First-principles data

| crystal | symmetry | case | method | result |
|---|---|---|---|---|
| Nb1 P4 Si2 | #160 | - | optB86b-vdW | volume 19.1 Å³/atom |
| Ag3 Ba2 K1 Te6 | #59 | - | r²SCAN+rVV10 | contrast of the reflectance between polarisations at 633 nm 7 points; redness a* less yellowness b* 22 |
| Hg3 I2 Te2 | #5 | (10-1) slab | r²SCAN+rVV10 | surface energy 0.27 J/m2 |
| Ba2 H2 Mg1 O2 | #139 | wavelength: 248, thickness: 2000, diameter: 50, bias: 3, gap: HSE06, bands: semilocal | a photodiode's simulation (drift-diffusion, with HSE06's gap and AMSET on r²SCAN's bands) | photodiode bandwidth 6.64 GHz; quantum efficiency at 248 nm 100 %; bandwidth-efficiency product 6.64 GHz; saturation current density 516.8 A/cm² |